DFT results

[TASK] interstitial hydrogen close to the interface of m-HfO2(001) with amorphous SiO2, 4.4 Å into the amorphous SiO2 from interface 2, bonded to 1 O at charge +1, bonded to 1 Si at charge -1 (remark: one site in one model; shallow levels aren't counted; its depth differs with its charge): thermodynamically stable charge state at EF = E_VBM of monoclinic HfO2 = 1 e, stable charge with the Fermi level at the CBM of monoclinic HfO2 = -1 e